Compound, Symmetry, System, Theory, 5 nm particle formation energy from slabs optimized with a machine learning potential rather than DFT [eV/atom]
CsBaAu2Sb2, "P-3m1, no. 164", -, "r2SCAN+rVV10, with faces that a learned potential relaxed and DFT didn't", -0.608
Cs2ZrTe3O12, "P4332, no. 212", -, "r2SCAN, with faces that a learned potential relaxed and DFT didn't", -1.622
CaFe3Ga2, P6/mmm, -, "r2SCAN, with faces that a learned potential relaxed and DFT didn't", 0.095
Zr3O, "R-3c, no. 167", -, "r2SCAN, with faces that a learned potential relaxed and DFT didn't", -1.226
zinc ferrite, "Fd-3m, no. 227", -, "PBEsol, with faces that a learned potential relaxed and DFT didn't", -1.227
Pr2TeSe2, "Pnma, no. 62", -, "r2SCAN, with faces that a learned potential relaxed and DFT didn't", -1.874
La6Sn2C, Fm-3m, face: (1 0 0), "r2SCAN, with faces that a learned potential relaxed and DFT didn't", -0.364
Fe5As4, "I4/m, no. 87", -, "r2SCAN, with faces that a learned potential relaxed and DFT didn't", 0.039